First-principles data

Calculations on a C atom (bonded to 3 H and Al) of intact adsorbed AlMe3 on clean Rh(111) (areal coverage of 1.01 per square nanometer) with RPBE ΔSCF on r2SCAN+rVV10 geometries (remark: not checked against measurements) yield a C 1s XPS chemical shift vs. gas-phase Al(CH3)3 (its C bonded to 3 H and Al), corrected by adding the work function of the surface without the adsorbate of -1.13 eV.
With r2SCAN ΔSCF on r2SCAN+rVV10 geometries, we obtain for a C atom (in C6H17N2OZr; bonded to 3 H and C; one of 2 alike) of the adsorbed product of the step O-Zr(NEtMe)3* + H2O → O-Zr(NEtMe)2(OH)* + HNEtMe (earlier: Zr(NEtMe)4 binds at O-H and loses NEtMe as HNEtMe) on α-cristobalite SiO2(101) with 4.9 single silanols per nm² (coverage 0.61 per nm²) (remark: not checked against measurements; the product may have lower forms) a core-level C 1s binding-energy shift (relative to C bonded to 3 H and C in gaseous Zr(NEtMe)4) of -0.38 eV, an initial-state part of the C 1s shift (relative to C bonded to 3 H and C in gaseous Zr(NEtMe)4) of 0.23 eV and a final-state (screening) part of the C 1s shift (relative to C bonded to 3 H and C in gaseous Zr(NEtMe)4) of -0.61 eV.
Calculations on a C atom (bonded to H and 2 C; one of 5 alike) of intact adsorbed aniline on (0001) face of ruthenium with 25% of its hcp hollows filled by oxygen in a 2×2 superstructure (areal coverage of 0.99 per square nanometer) with r2SCAN ΔSCF on r2SCAN+rVV10 geometries (remark: not checked against measurements) yield a C 1s CLS after adding the surface's pre-adsorption work function (ref. C in gas-phase aniline, bonded to H and 2 C, non-H neighbours at 1.39 and 1.39 Å) of -0.53 eV, an initial-state part of the C 1s shift (relative to C bonded to H and 2 C in gaseous aniline, 1.39 and 1.39 Å from its heavy neighbours, after adding the adsorbate-free surface's work function) of 1.32 eV and a final-state (screening) part of the C 1s shift (relative to C bonded to H and 2 C in gaseous aniline, 1.39 and 1.39 Å from its heavy neighbours, after adding the adsorbate-free surface's work function) of -1.85 eV.
Calculations on a C atom (in C3H8N; bonded to 3 H and C) of the adsorbed product of the step Si-H* + Hf(NEtMe)4 → Si-NEtMe* + HfH(NEtMe)3 on 2×1-reconstructed Si(100) slab with both atoms of every dimer singly H-terminated (areal coverage of 0.85 per square nanometer) with HSE06 ΔSCF on r2SCAN+rVV10 geometries (remark: not checked against measurements; the product may have lower forms) yield a C 1s binding energy shift relative to C bonded to 3 H and one C in gas-phase Hf(NEtMe)4 of -0.64 eV.
With HSE06 ΔSCF on r2SCAN+rVV10 geometries, we obtain for a C atom (bonded to 3 F and C) of intact adsorbed CF3COOH on amorphous HfO2 with a surface OH density of 6.7 nm⁻² (areal coverage of 0.84 per square nanometer) (remark: not checked against measurements; one small patch, and a learned potential made the glass; at best metastable, as a reacted form is lower; a bond of the surface opens) a C 1s binding energy minus that of C bonded to 3 F and C in gaseous CF3COOH of -2.48 eV.
Calculations on a C atom (bonded to 3 H and N; one of 4 alike) of intact adsorbed SiMe2(NMe2)2 on clean W(110) (areal coverage of 0.88 per square nanometer) with RPBE ΔSCF on r2SCAN+rVV10 geometries (remark: not checked against measurements; at best metastable, as a reacted form is lower) yield a work-function-corrected C 1s BE shift (adsorbate-free surface Φ added) relative to C bonded to 3 H and N in gas-phase Me2Si(NMe2)2 of -0.42 eV.
Calculations on a C atom (bonded to O and Ru, and to 2 Mo of the surface) of intact adsorbed tricarbonyl(2,3-dimethylbutadiene)ruthenium on half-monolayer (2×1) phase of O in triply coordinated sites on Mo(110) (areal coverage of 0.89 per square nanometer) with RPBE ΔSCF on r2SCAN+rVV10 geometries (remark: not checked against measurements; at best metastable, as a reacted form is lower) yield a C 1s core-level shift (CLS), vacuum-referenced by adding the adsorbate-free surface's work function, from the C with bonded neighbors O and Ru in gaseous Ru(dmbd)(CO)3 of -3.09 eV.
Calculations on a C atom (in CH3; bonded to 3 H, and to Ir of the surface; one of 2 alike) of reacted GaMe3 (split into CH3Ga (on Ir) and 2 × CH3 (on Ir)) on clean Ir(111) (areal coverage of 0.98 per square nanometer) with r2SCAN ΔSCF on r2SCAN+rVV10 geometries (remark: not checked against measurements; other products may be lower) yield a work-function-corrected C 1s BE shift (adsorbate-free surface Φ added) relative to C coordinated to 3 H and one Ga in trimethylgallium (TMG) vapor of -1.34 eV, an initial-state part of the C 1s shift (relative to C bonded to 3 H and Ga in gaseous GaMe3, after adding the adsorbate-free surface's work function) of 1.51 eV and a final-state (screening) part of the C 1s shift (relative to C bonded to 3 H and Ga in gaseous GaMe3, after adding the adsorbate-free surface's work function) of -2.85 eV.